{"compound": "IrAsTe", "space_group": "Pmn2₁, #31", "system": "-2% biaxial strain in the (100) plane", "method": "SCAN+rVV10", "volume per atom [Å³ per atom]": 19.4}
{"compound": "InPtTi₆", "space_group": "Pm3̄, #200", "method": "DFT (PBEsol)", "DOS near E_F (about ±0.2 eV) [states/eV per atom]": 1.210, "Voigt–Reuss–Hill shear modulus [GPa]": 61.33, "isotropic Young's modulus in the Voigt–Reuss–Hill (VRH) scheme [GPa]": 160.9, "c11 [GPa]": 245.2, "c12 [GPa]": 90.89, "c44 [GPa]": 52.58}
{"compound": "Ni2PtPd", "space_group": "P4/mmm", "method": "SOGGA", "DOS near E_F (about ±0.2 eV) [states/eV per atom]": 1.575, "mean Fermi velocity ⟨v_F⟩ [10⁵ m/s]": 2.670, "spin polarization near the Fermi level [%]": -56.45, "maximum local spin moment [Bohr magnetons]": 0.722}
{"compound": "Rb₂SBr₄I₂", "space_group": "C2/m, #12", "method": "optB88-vdW", "volume per atom [Å³ per atom]": 34.7}
{"compound": "TaN₂F₄", "space_group": "P1̄, #2", "system": "-1.5% uniaxial strain along [001]", "method": "HSE12s", "DOS near E_F (about ±0.2 eV) [states/eV per atom]": 0.680}
{"compound": "AgLi₃SrBa₃As₄", "space_group": "Cm, #8", "method": "PET-MAD-S 1.6 (machine-learned potential)", "volume per atom [Å³ per atom]": 26.5}
{"compound": "HgBiP", "space_group": "P3m1", "system": "on the lattice of HgSbP", "method": "DFT (LDA)", "DOS near E_F (about ±0.2 eV) [states/eV per atom]": 0.328, "mean Fermi velocity ⟨v_F⟩ [10⁵ m/s]": 9.550}
{"compound": "KTaAs2", "space_group": "I-42d", "method": "DFT (PBEsol)", "remark": "doubtful: the cell is unstable against strain in DFT", "c11 [GPa]": 41.09, "c12 [GPa]": 18.23, "c13 [GPa]": 17.16, "c33 [GPa]": 19.49, "c44 [GPa]": -8.35}
{"compound": "Hg₂NiRh", "space_group": "P4/mmm, #123", "method": "hybrid DFT (HSE06)", "formation energy per atom [eV/atom]": 0.06}
{"compound": "GaAlSeS", "space_group": "P3m1", "system": "-1% biaxial strain in the (0001) plane", "method": "r²SCAN+D3(BJ)", "ΔE vs. the undeformed cell [meV per atom]": 2.099, "mean in-plane normal stress in the tension-positive convention [GPa]": -1.405}
{"compound": "GaBa₃N₃", "space_group": "P6₃/m, #176", "method": "DFT (r2SCAN)", "volume per atom [Å³ per atom]": 22.9}
{"compound": "Fr2KScI6", "space_group": "Fm-3m", "system": "on the lattice of Fr2KYI6", "method": "HISS", "theoretical E_gap [eV]": 4.02}